First-principles data

Calculations on a (10-17)-oriented rhombohedral HfZr<sub>2</sub>C surface (R-3m) with DFT-r2SCAN yield a work function of 3.5 eV.
Calculations on a (10-13)-oriented hexagonal Cu<sub>2</sub>HfGa surface (P6<sub>3</sub>/mmc) with DFT-r2SCAN yield a work function of 4.3 eV.
Calculations on a (10-12)-oriented 312 MAX phase Ti<sub>3</sub>SnC<sub>2</sub> surface with DFT-r2SCAN yield a work function of 3.5 eV.
With r2SCAN+rVV10, we obtain for a (010)-oriented orthorhombic ScGeTe<sub>4</sub> surface (Cmc2<sub>1</sub>) a work function of 5.1 eV.